Computed values

DFT (r2SCAN) gives PtCoO2 (R-3m) (delafossite structure, in shear on (0001) along [01-10], other stresses relaxed) a bond distance r_Pt–O (bond with the largest elongation, shear strain 17.5%) of 2.022 Å, a bond distance r_Pt–O (bond with the largest elongation, shear strain 21%) of 2.034 Å, a bond distance r_Pt–O (bond with the largest elongation, shear strain 24.5%) of 2.049 Å, a bond distance r_Pt–O (bond with the largest elongation, shear strain 28%) of 2.069 Å, a bond distance r_Pt–O (bond with the largest elongation, shear strain 31.5%) of 2.096 Å and a bond distance r_Pt–O (bond with the largest elongation, shear strain 35%) of 2.132 Å.